First-principles data

[r2SCAN+rVV10] bare Cu(100) slab, reaction [C4H9S]* + HfCl4 → Cl* + [C4H9S]HfCl3 at a full inhibitor layer of butanethiol (bound by BuSH → C4H9S* + ½ H2; 5.9 per nm²), A = 1.01 nm² per cell (remark: not checked against measurements): ΔE_rxn (separated reactants → separated products) = 0.78 eV
[rev-vdW-DF2//r2SCAN+rVV10] bare TiN(100) surface, MoCl5 adsorbed on a full inhibitor layer of p-toluidine (bound by toluidine → C7H8N* + ½ H2; 5.6 per nm²), A = 1.78 nm² per cell (remark: not checked against measurements; the adsorbed precursor is ionized, so this holds only at about one per cell): adsorption energy of the intact molecule, negative when bound = -1.01 eV
[transition-state theory on rev-vdW-DF2//r2SCAN+rVV10] amorphous HfO2 with 6.7 OH per nm², reaction [C4H10O3Si]H* + HfCl4 → [C4H10O3Si]HfCl3* + HCl at a full inhibitor layer of butyltrihydroxysilane (bound by Si(nBu)(OH)3 + OH* → SiC4H11O3* + H2O; 4.2 per nm²), 1.19 nm² cell, gas at 10 Pa (remark: not checked against measurements; from a constrained structure, not a true saddle; one patch of a glass that a learned potential made; the products lie above the transition state; the reference layer relaxed to a lower form; the separated products may be too high; with estimated vibrations): log₁₀ of the net reaction rate per surface site (s⁻¹) at 150 °C, side reactions ignored = -3.6, log₁₀ of the net reaction rate per surface site (s⁻¹) at 250 °C, side reactions ignored = -3.1, log₁₀ of the net reaction rate per surface site (s⁻¹) at 350 °C, side reactions ignored = -2.8
[transition-state theory on rev-vdW-DF2//r2SCAN+rVV10] bare Ru(0001) slab, reaction Ru(tmm)(CO)3 → Ru(tmm)(CO)2* + CO* (Ru(tmm)(CO)3 = tricarbonyl(trimethylenemethane)ruthenium) at a full inhibitor layer of diethyl sulfide (bound by Et2S → C2H5S* + C2H5*; 2.5 per nm²), supercell area 1.57 nm², p_gas = 10 Pa (remark: not checked against measurements; from a constrained structure, not a true saddle; the inhibitors move aside, over an unknown barrier; the top may be a constrained point on the way into the layer; with estimated vibrations): Arrhenius activation energy E_a with the adsorbed state as initial state, T = 250 °C = 1.23 eV, log10 of the surface reaction rate constant relative to the adsorbed state, k in s⁻¹, T = 250 °C = 1.0, log10 of the reverse rate constant in s⁻¹ at 250 °C = -8.1, log10 of the fraction of impinging molecules that react at 250 °C = -12.0
[HSE06-D3(BJ)//r2SCAN+rVV10] amorphous TiO₂ with 4.1 OH per nm², functionalized through O-H* + Ru(cymene)(chd) → O-Ru(cymene)(chd·H)*, chd = cyclohexadiene, reaction Ru(cymene)(chd·H)* + H2 → RuH(cymene)(chd·H)* + H* (with that H on an atom that held the fragment, and then RuC16H24 leaves to the gas), A = 1.46 nm² per cell (remark: not checked against measurements; one patch of a glass that a learned potential made): ΔE, separated reactants → adsorbed products = -0.12 eV, ΔE_rxn (separated reactants → separated products) = 1.66 eV, by-product desorption energy = 1.78 eV
[transition-state theory on HSE06-D3(BJ)//r2SCAN+rVV10] low-cristobalite SiO₂(101) carrying 4.9 single (non-geminal) silanols per nm², tricarbonyl(trimethylenemethane)ruthenium adsorbed on a full inhibitor layer of (dimethylamino)trimethylsilane (bound by SiMe3(NMe2) + H* → SiC3H9* + C2H7N; 2.5 per nm²), supercell area 1.63 nm², p_gas = 10 Pa (remark: not checked against measurements; with estimated vibrations): log10 θ_mol,eq (fractional, non-reactive) at 250 °C = -9.5
[transition-state theory on r2SCAN+rVV10] bare W(110) slab, reaction HfCp(OMe)3 → Hf(C5H5)(OMe)2* + OMe* (HfCp(OMe)3 = (cyclopentadienyl)trimethoxohafnium) at a full inhibitor layer of butanethiol (bound by BuSH → C4H9S* + ½ H2; 6.1 per nm²), less one molecule per cell,, supercell area 1.48 nm², p_gas = 10 Pa (remark: not checked against measurements; from a constrained structure, not a true saddle; the final products' energy is unknown; the inhibitors move aside, over an unknown barrier; the reference layer relaxed to a lower form; with estimated vibrations): log₁₀ of the net reaction rate per surface site (s⁻¹) at 150 °C, side reactions ignored = -42.7, log₁₀ of the net reaction rate per surface site (s⁻¹) at 250 °C, side reactions ignored = -35.7, log₁₀ of the net reaction rate per surface site (s⁻¹) at 350 °C, side reactions ignored = -31.0
[transition-state theory on r2SCAN+rVV10] a-Si₃N₄ with 4.3 F/nm² and 4.3 NH/nm², bis(cyclopentadienyl)ruthenium adsorbed, supercell area 1.16 nm², p_gas = 10 Pa (remark: not checked against measurements; one patch of a glass that a learned potential made; the slab has a lower form): log10 θ_mol,eq (fractional, non-reactive) at 250 °C = -6.9